First-principles data

With hybrid DFT (HSE06), we obtain for a neutral Ar interstitial in Nb4InGaC2 (space group P-6m2) (32-atom cell) a density of states within about 0.4 eV of the Fermi level of 0.317 states/eV per atom.